NiAl(110) (clean surface), C atom (bonded to N and 3 C) of intact adsorbed tBuNH2, surface coverage 1.08 nm⁻²
functional: RPBE ΔSCF on r2SCAN+rVV10 geometries
remark: its lab check passed, but had no case like this; the hole is probably overscreened in this small cell
binding energy E_b of the carbon 1s level with respect to the Fermi energy after calibration to one experimental line: 286.72 eV

gas-phase reaction BiH2(iPr) → BiH3 + propene
functional: r2SCAN-D4//PBE0-D3(BJ)
remark: not checked against measurements
298 K reaction enthalpy: 91.0 kJ/mol

amorphous indium gallium zinc oxide with an atomic ratio of In:Ga:Zn = 2:2:1, In atom (with a share of the trapped electrons; neighbours O at 2.11, 2.17 and 2.19 Å; nearest metal In at 2.91 Å; 3.69 Å from the defect) at interstitial H (charge -1; as a hydroxyl; nearest metals Zn at 2.5 Å, Ga at 2.5 Å, In at 2.8 Å, Zn at 2.8 Å and In at 3.0 Å)
functional: LAK on r2SCAN geometries
remark: such values missed their lab check, which had only other elements; a learned potential made the glass; metals trap two of the electrons, and in HSE06 such forms are almost never as stable as charge +1
¹¹⁵In NQCC (C_Q): 271 MHz
asymmetry η_Q of the quadrupole coupling tensor: 0.36

monoclinic HfO₂, Sn atom occupying a Hf lattice site (Sn_Hf)
functional: r2SCAN with HSE06 band edges
remark: such peaks were too low in GaN
peak photon energy emitted if hole capture by the -2 charge state is radiative: 3.24 eV

Si–C bond-breaking reaction of Si(OH)₃-CH₂SiH₃ (a cluster modeling SiC or SiCO) with F⁻ in water, plus 3 explicit H2O, etchant conc. 1 M, proceeding associatively
functional: r2SCAN-D4/SMD//B3LYP-D4
remark: this method missed its lab check
ΔG_RC relative to isolated reactants (T = 25 °C): 3.7 kJ/mol
Gibbs free energy of the intermediate (adduct) relative to the separated reactants at 25 °C: 39.3 kJ/mol
Gibbs energy at 25 °C of the second transition state, where the Si–C bond is cleaved and hydrogen is transferred, referenced to infinitely separated reactants: 125.7 kJ/mol
Gibbs free energy of the product complex relative to the separated reactants at 25 °C: -62.3 kJ/mol

neutral Xe atom interacting with a neutral Ir atom in vacuum, pair potential normalized to the Coulomb repulsion of the bare nuclei, lowest electronic state obtained
functional: scalar-relativistic r2SCAN
remark: not checked against measurements
V(r)/[Z₁Z₂e²/(4πε₀r)] at a separation of 0.4 Å: 0.0588
V(r)/[Z₁Z₂e²/(4πε₀r)] at a separation of 0.45 Å: 0.0461
V(r)/[Z₁Z₂e²/(4πε₀r)] at a separation of 0.5 Å: 0.0369
V(r)/[Z₁Z₂e²/(4πε₀r)] at a separation of 0.6 Å: 0.0247
V(r)/[Z₁Z₂e²/(4πε₀r)] at a separation of 0.7 Å: 0.0167
V(r)/[Z₁Z₂e²/(4πε₀r)] at a separation of 0.8 Å: 0.0114

2×1-reconstructed Si(100) slab with both atoms of every dimer singly H-terminated, surface Si atom (bonded to 3 Si, and to C of the adsorbate; level with the adsorbate-free surface's top heavy atom) beside reacted CH2 (turned into CH3 (with H from the slab, on Si)), surface coverage 0.85 nm⁻²
functional: r2SCAN+rVV10
remark: other products may be lower
minimum bond distance r_min(Si–Si): 2.36 Å
largest bond length d(Si–Si): 2.41 Å
interatomic distance of the Si-C bond (substrate to adsorbate): 1.89 Å

wurtzite AlN, Ni atom occupying an Al lattice site (Ni_Al), total spin moment of 2 μB in the +1 charge state and 3 μB in the 0 charge state
functional: HISS
remark: such values missed their lab check
vertical emission energy for radiative electron capture at charge state +1: 5.57 eV
E_abs for hole photoemission to the valence band from q = +1 (vertical): 1.05 eV

hydroxylated (101) surface of α-cristobalite SiO₂, 4.9 OH nm⁻², all single silanols, reaction O-H* + HfI4 → O-HfI3* + HI (first ligand exchange), 1.63 nm² surface cell
functional: transition-state theory on RPBE//r2SCAN+rVV10
remark: r2SCAN+rVV10 missed its lab check on barriers; a lower path may exist; the products lie above the transition state
common logarithm of the barrier-crossing frequency per free site, in s⁻¹, from the gas at 1 Torr and 200 °C: -11.9
common logarithm of the barrier-crossing frequency per free site, in s⁻¹, from the gas at 1 Torr and 300 °C: -10.0
common logarithm of the barrier-crossing frequency per free site, in s⁻¹, from the gas at 1 Torr and 400 °C: -8.7

gas-phase reaction Hf(N(CH3)2)3Cp → Hf(N(CH3)2)2Cp + N(CH3)2
functional: ωB97M-V//PBE0-D3(BJ)
remark: not checked against measurements
ΔH_r(T = 298 K): 376.3 kJ/mol

one nickel atom on an unsupported, defect-free monolayer of GaSe
functional: RPBE on r2SCAN+rVV10 geometries
remark: not checked against measurements
activation energy for penetration of the sheet from its lowest-energy site: 1.35 eV

SiHF* dissociation to SiF* + H* on the NiSi(111) surface exposing both Ni and Si
functional: harmonic transition-state theory on RPBE//rev-vdW-DF2
remark: the surface itself rearranges
log₁₀ of the forward rate constant k_f (s⁻¹) at 200 °C: 8.5
log₁₀ of the forward rate constant k_f (s⁻¹) at 300 °C: 9.2
log₁₀ of the forward rate constant k_f (s⁻¹) at 400 °C: 9.8
log10 of the backward rate constant in site⁻¹ s⁻¹ at 300 °C and unit coverages: 3.0

SiC in F4̄3m, under uniaxial tension along [100], all other stress components relaxed
functional: DFT-r2SCAN
remark: on a coarse k-mesh that may miss the band edges
energy gap E_g at the strain of maximum r2SCAN stress: 0.00 eV

Mo/o-Hf₀.₅Zr₀.₅O₂/Mo stack in short circuit ((001)-oriented Pca2_1 film, (110)-oriented metal), monodomain layer 8 cation planes thick, ordered cation sublattice, -1% strain along both in-plane axes, abrupt junctions, bcc Mo strained to be commensurate with the layer, P taken as the difference from cubic fluorite
functional: r2SCAN+rVV10
remark: not checked against measurements
out-of-plane electric field in the film (negative when opposite to the polarization): -0.1 MV/cm

5-atom Pt cluster on the Ru(0001) surface, unreacted on the surface
functional: DFT-PBEsol
remark: the same calculation in r2SCAN+rVV10 missed its lab check; a larger cell may hold a lower, longer shape
energy of the heaped or upright form less the flat-lying form: 1.31 eV

gas-phase ion-pair formation e⁻ + BMe2F → BMe2⁺ + F⁻ + e⁻
functional: r2SCAN-D4//ωB97X-D3(BJ)
remark: not checked against measurements
thermodynamic threshold energy at 0 K: 9.95 eV

amorphous indium gallium zinc oxide with an atomic ratio of In:Ga:Zn = 2:1:2, O atom (bonded to 2 In, 1 Ga and 1 Zn; 2.60 Å from the defect) at an O vacancy (charge 0; the missing O was bonded to 1 In, 1 Ga and 2 Zn; nearest metals Zn at 1.6 Å, Ga at 1.8 Å, Zn at 1.8 Å, In at 2.9 Å and Zn at 3.4 Å)
functional: DFT-r2SCAN
remark: not checked against measurements; a learned potential made the glass; with the core hole its sign may differ
O 1s binding energy shift in the initial-state approximation, relative to the O mean in the pristine film: 0.04 eV
defect-induced initial-state shift in the O 1s binding energy of the same atom: 0.09 eV

Rh in Fm-3m
functional: RPBE
remark: not checked against measurements
squared intraband plasma frequency in energy units, ħ²ω_p²: 93.8 eV²

Ir substituted at the Ni position in non-crystalline Ni₆₀Nb₄₀, averaged over the different sites
functional: DFT-r2SCAN
remark: not checked against measurements; a learned potential made the glass; only 2 sites gave a value; sites were chosen for an easy hop of the host's atom
binding energy to a neighboring Ni vacancy (positive = attractive): 0.16 eV
hopping barrier to a neighbouring vacant Ni site: 0.47 eV

In–P bond oxidation in In(OH)₂(H₂O)-PH₂ (InP cluster model) by aqueous H₂O₂, microsolvated by 3 additional H2O, c(etchant) = 1 mol/L, oxidation in multiple steps
functional: ωB97M-V/C-PCM//B3LYP-D4
remark: this method missed its lab check; probably too high, as this functional overestimates saddles with a long O-O bond; the metal has fewer neighbors than in many solids, so may react far more easily than its film; the metal may hold too few waters; ωB97M-V's barriers on metals are below measured ones
Gibbs free energy barrier at 25 °C (largest rise from the reactants or any preceding minimum): 135.1 kJ/mol
common logarithm of the transition-state theory (TST) rate per bond per second in 1 molar etchant at 25 °C: -10.9

β-Ga2O3 in C2/m, Si on Ga's site next to interstitial O, charge 0, spin 1/2, on the Ga site with 4 O at a mean 1.84 Å, about C1 symmetry, nucleus: Ga with 6 O at 1.93 to 2.10 Å, 2.49 Å from the atom with the most spin
functional: DFT-HSE06
remark: this charge is never the stable one
⁶⁹Ga nuclear quadrupole coupling eQV_zz/h: 21.0 MHz
asymmetry of the EFG tensor: 0.45
Voronoi spin population of the atom: -0.007 electrons
net s-electron spin within the atom's projector augmented-wave sphere: -0.002 electrons
p-orbital spin population in the atom's PAW sphere: -0.004 electrons
d contribution to the site's PAW-sphere spin magnetisation: -0.001 electrons

coherently strained Al on Ag(110), 1 atomic layer
functional: r2SCAN+rVV10
surface work function: 4.25 eV
minimum first-layer–substrate Ag distance: 2.68 Å
Bader charge per atom in the first layer: 0.80 e
abs(μ_spin) per atom (Hirshfeld, top layer): 0.00 μB

gaseous CoH(CO)2, name: dicarbonylhydridocobalt
functional: ωB97M-V//ωB97X-D3(BJ)
remark: spin-contaminated
contribution from outside the free atoms' occupied shells to the orbital emptied by vertical ionisation: 4 %
r.m.s. radius of the orbital that loses an electron on vertical ionisation: 1.6 Å

the aqueous conversion of [Bi(H2PO4)(OH)(H2O)4]⁺ (pentagonal pyramidal, singlet, ligand bound by 1 phosphoryl O, protonated at phosphoryl O ×2) to [Bi(HPO4)(H2O)4]⁺ (octahedral, singlet, ligand bound by 2 phosphoryl O, protonated at phosphoryl O), balanced by liquid water; ligand, in any protonation state: phosphate
functional: LC-ωPBE-D3(BJ)/SMD//B3LYP-D4 with no outer waters
remark: not checked against measurements
change in standard Gibbs free energy at 25 °C: 9.8 kJ/mol

gas-phase dissociative ionization e⁻ + BiPh3 → BiPh2⁺ + Ph + 2 e⁻
functional: r2SCAN-D4//ωB97X-D3(BJ)
remark: not checked against measurements
thermodynamic threshold energy at 0 K: 9.09 eV

dissociation step MoO(NH)Cl₄(ad) → MoOCl₄(ad) + NH(ad) on β-Mo₂N(001) with mixed Mo/N termination
functional: rev-vdW-DF2
Mo-N separation at the saddle point for the dissociating bond: 2.77 Å
magnitude of the imaginary frequency at the transition state in the rigid-slab approximation: 19 1/cm
total net Bader charge of the adsorbed species in the TS geometry: -2.73 e
ZPE correction to E_a,fwd: -0.03 eV

Ag in place of one Si atom 3.1 Å below the Si-terminated PtSi(011) surface, axes b < a < c
functional: BEEF-vdW on rescaled rev-vdW-DF2 geometries
remark: the same calculation in rev-vdW-DF2 missed its lab check on pure metals
E_f(Ag_Si) with respect to solid Ag and Si: 1.27 eV
segregation energy E_seg with respect to the same type of site at a depth of 5.1 Å (negative if this site is favoured): 0.09 eV

gas-phase reaction ReCp(CO)2(py) → ReCp(CO)2 + pyridine, py: pyridine
functional: PBE0-D3(BJ)
remark: not checked against measurements
BDE at 298 K: 188.8 kJ/mol
molar reaction entropy Δ_rS_m at 298 K and 1 bar: 168 J/(mol K)

adsorbed Ta(NH)I₅ on ε-TaN(101̄1) (N termination)
functional: rev-vdW-DF2
remark: a pose with a barely broken bond is lower; some starts fell apart, so it may be short-lived
shortest bond from adsorbate Ta to surface Ta: 3.59 Å
d_min(I–Ta), adsorbate I to surface Ta: 2.89 Å
d_min(N–Ta), adsorbate N to surface Ta: 2.20 Å
largest Ta-I bond length inside the adsorbate: 3.15 Å
d_Ta–N of the adsorbed species: 1.97 Å
d_Ta–H of the adsorbed species: 2.27 Å

charge-compensated La/Si co-doped polar orthorhombic HfO₂ (Pca2_1) with La on 6.25% and Si on 3.12% of cation sites and vacancies on 1.56% of O sites, σ = 0, Hf₂₉La₂SiO₆₃ SQS (one configuration), monodomain, direction 1 = longest axis, direction 3 = +P defined from the fluorite structure
functional: DFT (LDA)
remark: not checked against measurements; a more distorted form of the stress-free polar phase is lower
piezoelectric coefficient e33: -1.27 C/m2
piezoelectric coefficient e31: -0.81 C/m2
piezoelectric coefficient e32: -1.09 C/m2
piezoelectric coefficient e15: 0.01 C/m2
piezoelectric coefficient e24: 0.80 C/m2

Si₀.₅Ge₀.₅(100)-(2×1) with its dimer atoms each bearing one F, etch step F2(g) → F (on a further Ge and a further Ge) + F (on its neighbour Si), with the surface's Ge-Ge parted (the first reaction of F2 near the Ge-Si back bond of (*Si)2GeF2; once the site has reacted with 1 F2), initial bond lengths at one Ge site: Ge–F 1.72 and 1.77 Å, Ge–Si 2.39 and 2.40 Å, cell area 1.22 nm²
functional: r2SCAN+rVV10
remark: not checked against measurements; one random arrangement of the alloy
E_ads before reaction (negative = bound): -0.24 eV
energy of the product relative to the separated reactants: -5.41 eV

the gas-phase reaction Zr(OEt)4 + H2O → Zr(OH)(OEt)3 + EtOH
functional: ωB97M-V//PBE0-D3(BJ)
remark: not checked against measurements; the saddle lies below the separated products; the reactants first form a complex; the barrier from the reactants' complex may be much higher
single-step enthalpy barrier at 298 K from separated reactants: -11.7 kJ/mol
one-step Gibbs free energy barrier at 298 K and 1 bar relative to the separated reactants: 37 kJ/mol
one-step Gibbs free energy barrier at 500 K and 1 bar relative to the separated reactants: 71 kJ/mol
one-step Gibbs free energy barrier at 700 K and 1 bar relative to the separated reactants: 103 kJ/mol